compound & case & theory & remark & result \\
\hline
free pair of neutral gallium and rhodium atoms & lowest-lying state found, unrestricted orbitals & scalar-relativistic Hartree-Fock & unlike r2SCAN's & N↑ − N↓ at 0.3 Å separation 2; N↑ − N↓ at 0.5 Å separation 2; N↑ − N↓ at 0.9 Å separation 2; N↑ − N↓ at 1 Å separation 2; N↑ − N↓ at 1.1 Å separation 2; N↑ − N↓ at 1.2 Å separation 2 \\
free pair of neutral bromine and molybdenum atoms & lowest-lying state found, unrestricted orbitals & scalar-relativistic CCSD(T) & unlike r2SCAN's & N↑ − N↓ at 1 Å separation 1; N↑ − N↓ at 1.5 Å separation 1; N↑ − N↓ at 1.6 Å separation 3 \\
an isolated pair of neutral Cl and Zr atoms & lowest electronic state found, spin-unrestricted & scalar-relativistic CCSD(T) & less sure, as one determinant describes the pair poorly; unlike r2SCAN's & N↑ − N↓ at 2 Å separation 1 \\
isolated neutral Zn–Zn diatomic system & lowest-lying state found, unrestricted orbitals & scalar-relativistic CCSD(T) & unlike r2SCAN's & N↑ − N↓ at 1.4 Å separation 0.00 \\
free pair of neutral hydrogen and zirconium atoms & lowest-lying state found, unrestricted orbitals & scalar-relativistic r2SCAN & - & N↑ − N↓ at 0.05 Å separation 5; N↑ − N↓ at 0.07 Å separation 5; N↑ − N↓ at 0.1 Å separation 5; N↑ − N↓ at 0.125 Å separation 5; N↑ − N↓ at 0.15 Å separation 5; N↑ − N↓ at 0.2 Å separation 5 \\
free pair of neutral argon and antimony atoms & lowest-lying state found, unrestricted orbitals & scalar-relativistic r2SCAN & - & N↑ − N↓ at 3.25 Å separation 3; N↑ − N↓ at 3.5 Å separation 3; N↑ − N↓ at 3.75 Å separation 3 \\
an isolated pair of neutral Co and Ba atoms & lowest electronic state found, spin-unrestricted & scalar-relativistic Hartree-Fock & unlike r2SCAN's & N↑ − N↓ at 0.45 Å separation 3; N↑ − N↓ at 2 Å separation 3 \\
free pair of neutral magnesium and palladium atoms & lowest-lying state found, unrestricted orbitals & scalar-relativistic CCSD(T) & unlike r2SCAN's & N↑ − N↓ at 0.45 Å separation 0.00 \\
free pair of neutral manganese and gold atoms & lowest-lying state found, unrestricted orbitals & scalar-relativistic MP2 & unlike r2SCAN's & N↑ − N↓ at 1.3 Å separation 2; N↑ − N↓ at 1.5 Å separation 6 \\
free pair of neutral magnesium and germanium atoms & lowest-lying state found, unrestricted orbitals & scalar-relativistic r2SCAN & - & N↑ − N↓ at 1.1 Å separation 2; N↑ − N↓ at 1.2 Å separation 2; N↑ − N↓ at 1.3 Å separation 2; N↑ − N↓ at 1.4 Å separation 2; N↑ − N↓ at 1.5 Å separation 2; N↑ − N↓ at 1.6 Å separation 2 \\
isolated neutral Rb–Rb diatomic system & lowest-lying state found, unrestricted orbitals & scalar-relativistic r2SCAN & - & N↑ − N↓ at 0.3 Å separation 2; N↑ − N↓ at 0.35 Å separation 2; N↑ − N↓ at 0.4 Å separation 2; N↑ − N↓ at 0.45 Å separation 2; N↑ − N↓ at 0.5 Å separation 0.00; N↑ − N↓ at 0.6 Å separation 0.00 \\
isolated neutral Ti–Ti diatomic system & lowest-lying state found, unrestricted orbitals & scalar-relativistic CCSD(T) & unlike r2SCAN's & N↑ − N↓ at 1 Å separation 2; N↑ − N↓ at 1.1 Å separation 2; N↑ − N↓ at 1.2 Å separation 2; N↑ − N↓ at 1.3 Å separation 2; N↑ − N↓ at 1.4 Å separation 2 \\
an isolated pair of neutral Cu and Re atoms & lowest electronic state found, spin-unrestricted & scalar-relativistic Hartree-Fock & unlike r2SCAN's & N↑ − N↓ at 0.35 Å separation 2; N↑ − N↓ at 1.5 Å separation 6; N↑ − N↓ at 1.6 Å separation 6 \\
free pair of neutral cobalt and zirconium atoms & lowest-lying state found, unrestricted orbitals & scalar-relativistic r2SCAN & - & N↑ − N↓ at 0.25 Å separation 1; N↑ − N↓ at 0.3 Å separation 1; N↑ − N↓ at 0.35 Å separation 1; N↑ − N↓ at 0.4 Å separation 1; N↑ − N↓ at 0.45 Å separation 1; N↑ − N↓ at 0.5 Å separation 1 \\
free pair of neutral rhenium and bismuth atoms & lowest-lying state found, unrestricted orbitals & scalar-relativistic LDA & unlike r2SCAN's & N↑ − N↓ at 0.45 Å separation 2; N↑ − N↓ at 1.5 Å separation 0.00; N↑ − N↓ at 1.8 Å separation 2 \\
an isolated pair of neutral Ge and Y atoms & lowest electronic state found, spin-unrestricted & scalar-relativistic r2SCAN & spin-contaminated, so the true ground state's may differ & N↑ − N↓ at 0.4 Å separation 1 \\
free pair of neutral boron and barium atoms & lowest-lying state found, unrestricted orbitals & scalar-relativistic r2SCAN & - & N↑ − N↓ at 1 Å separation 1; N↑ − N↓ at 1.1 Å separation 1; N↑ − N↓ at 1.2 Å separation 1; N↑ − N↓ at 1.3 Å separation 1; N↑ − N↓ at 1.4 Å separation 1; N↑ − N↓ at 1.5 Å separation 1 \\
free pair of neutral scandium and selenium atoms & lowest-lying state found, unrestricted orbitals & scalar-relativistic ωB97M-V & unlike r2SCAN's & N↑ − N↓ at 1.2 Å separation 1; N↑ − N↓ at 1.3 Å separation 1; N↑ − N↓ at 1.4 Å separation 1 \\
an isolated pair of neutral He and Zn atoms & lowest electronic state found, spin-unrestricted & scalar-relativistic LDA & unlike r2SCAN's & N↑ − N↓ at 0.4 Å separation 0.00; N↑ − N↓ at 0.45 Å separation 0.00; N↑ − N↓ at 0.5 Å separation 0.00 \\
an isolated pair of neutral C and Ge atoms & lowest electronic state found, spin-unrestricted & scalar-relativistic LDA & unlike r2SCAN's & N↑ − N↓ at 1.5 Å separation 0.00 \\
an isolated pair of neutral N and Cl atoms & lowest electronic state found, spin-unrestricted & scalar-relativistic r2SCAN & - & N↑ − N↓ at 0.8 Å separation 2; N↑ − N↓ at 0.9 Å separation 2; N↑ − N↓ at 1 Å separation 2; N↑ − N↓ at 1.1 Å separation 2; N↑ − N↓ at 1.2 Å separation 2; N↑ − N↓ at 1.3 Å separation 2 \\
an isolated pair of neutral Be and N atoms & lowest electronic state found, spin-unrestricted & scalar-relativistic r2SCAN & - & N↑ − N↓ at 0.05 Å separation 1; N↑ − N↓ at 0.07 Å separation 1; N↑ − N↓ at 0.1 Å separation 1; N↑ − N↓ at 0.125 Å separation 1; N↑ − N↓ at 0.15 Å separation 1; N↑ − N↓ at 0.2 Å separation 1 \\
free pair of neutral aluminum and rubidium atoms & lowest-lying state found, unrestricted orbitals & scalar-relativistic ωB97M-V & unlike r2SCAN's & N↑ − N↓ at 0.25 Å separation 0.00; N↑ − N↓ at 0.4 Å separation 0.00; N↑ − N↓ at 0.6 Å separation 2; N↑ − N↓ at 0.7 Å separation 2; N↑ − N↓ at 0.8 Å separation 2 \\
free pair of neutral zinc and selenium atoms & lowest-lying state found, unrestricted orbitals & scalar-relativistic r2SCAN & - & N↑ − N↓ at 2 Å separation 0.00; N↑ − N↓ at 2.2 Å separation 0.00 \\